LDA predicts that CoCuO₄ [Cmmm] has a net magnetic moment of 0.30 μB/atom. BEEF-vdW gives La2Mn2CSi2 [C2/m] a density of states within about 0.2 eV of the Fermi level of 0.842 states/eV per atom.